Crystal, Symmetry, Case, Functional, Result
B3 BeSe, -, ε_biax = -1.5% in the (001) plane, r2SCAN, softest optical mode frequency at q = 0 (negative if unstable) 504.8 cm-1; average κL at 300 K 111.5 W m-1 K-1; phonon thermal conductivity perpendicular to the c-axis at 300 K 110.7 W m-1 K-1; κL along the c axis at 300 K 113.0 W m-1 K-1; directionally averaged lattice thermal conductivity at 300 K without isotope scattering 280.1 W m-1 K-1
trigonal AuNiPb₂, "P3̄m1, trigonal", ε_biax = -2.4% in the (101̄0) plane, HSE06, softest optical mode frequency at q = 0 (negative if unstable) 74.36 cm-1
orthorhombic PdPtZnZr, "Imm2, orthorhombic", -, HSEsol, softest optical mode frequency at q = 0 (negative if unstable) 86.47 cm-1
AgIn2S3I, Cm, -, MACE-MPA-0+D3(BJ) (machine-learned potential), softest optical mode frequency at q = 0 (negative if unstable) 19.73 cm-1
Zn2SeTe, R3m, +3% biaxial strain in the (0001) plane, PBEsol, softest optical mode frequency at q = 0 (negative if unstable) 45.83 cm-1
tetragonal BaMgSe₄Sn, "P4/nbm, tetragonal", fixed BaMgTiSe₄ cell, r2SCAN, softest optical mode frequency at q = 0 (negative if unstable) 34.71 cm-1; average high-frequency dielectric constant 4.894; direction-averaged n(0) 2.212; Δn (ne − no) 0.056
rhombohedral Hg₃MgS₅Zn, "R3m, rhombohedral", -, r2SCAN, softest optical mode frequency at q = 0 (negative if unstable) 18.24 cm-1
rhombohedral Bi₃SbSe₆, "R3m, rhombohedral", -, HSE06+D3(BJ), softest optical mode frequency at q = 0 (negative if unstable) 21.28 cm-1
trigonal Cl₃Cs₂Rb, "P3̄m1, trigonal", -, PBEsol, softest optical mode frequency at q = 0 (negative if unstable) 42.40 cm-1
FeRh3Al2, P4/mmm, -, HSE06, softest optical mode frequency at q = 0 (negative if unstable) 116.5 cm-1
zinc-blende CoN, -, uniaxial strain ε = -4.5% along [110], LDA, softest optical mode frequency at q = 0 (negative if unstable) 649.6 cm-1
Z-phase TaCrN, P4/nmm, -0.5% biaxial strain in the (100) plane, HISS, softest optical mode frequency at q = 0 (negative if unstable) 119.1 cm-1
monoclinic GeO₄Ti, "Cc, monoclinic", ε_biax = -1% in the (100) plane, HSE12, softest optical mode frequency at q = 0 (negative if unstable) 17.18 cm-1
tetragonal CdSTe₂Zn₂, "I4̄m2, tetragonal", -, MACE-MPA-0 (machine-learned potential), softest optical mode frequency at q = 0 (negative if unstable) 35.60 cm-1
Mg3CdZn2Se6, P3m1, -, r2SCAN, softest optical mode frequency at q = 0 (negative if unstable) 27.47 cm-1; average κL at 300 K 7.042 W m-1 K-1; phonon thermal conductivity perpendicular to the c-axis at 300 K 8.645 W m-1 K-1; directionally averaged lattice thermal conductivity at 300 K without isotope scattering 7.400 W m-1 K-1
cubic Ag₅Ba, "F4̄3m, cubic", -, PBEsol, softest optical mode frequency at q = 0 (negative if unstable) 46.68 cm-1
ZrCo2P2, P-3m1, +3% uniaxial strain along [11-20], HSE06, softest optical mode frequency at q = 0 (negative if unstable) 170.6 cm-1
orthorhombic B₂O₄Zn, "Cccm, orthorhombic", -, HSE06, softest optical mode frequency at q = 0 (negative if unstable) -96.95 cm-1
trigonal AlAsSeSi, "P3m1, trigonal", uniaxial strain ε = +1% along [112̄0], PET-MAD-S 1.6+D3(BJ) (machine-learned potential), softest optical mode frequency at q = 0 (negative if unstable) 71.02 cm-1
rhombohedral Au₂CTi₂, "R3̄m, rhombohedral", -, PBEsol, softest optical mode frequency at q = 0 (negative if unstable) 55.26 cm-1; phonon-limited basal-plane resistivity at 300 K 41.67 μΩ-cm; c-axis ρe-ph at 300 K 30.07 μΩ-cm; e-ph coupling constant 0.221; 300 K electron mean free path 6.975 nm
tetragonal PtRhTiZn, "I4̄m2, tetragonal", -, PBEsol, softest optical mode frequency at q = 0 (negative if unstable) 131.2 cm-1; phonon-limited basal-plane resistivity at 300 K 30.62 μΩ-cm; c-axis ρe-ph at 300 K 4.410 μΩ-cm; e-ph coupling constant 0.207; 300 K electron mean free path 12.74 nm
orthorhombic AlB₂GaP₄, "Amm2, orthorhombic", -, PBEsol, softest optical mode frequency at q = 0 (negative if unstable) 101.2 cm-1
Sr2Zn3CdO6, C2, on the lattice of Ba2Zn3CdO6, HSE06, softest optical mode frequency at q = 0 (negative if unstable) -80.03 cm-1
Ti2PtPdGa2, P-6m2, at 16 GPa, PET-MAD-S 1.6 (machine-learned potential), softest optical mode frequency at q = 0 (negative if unstable) 74.62 cm-1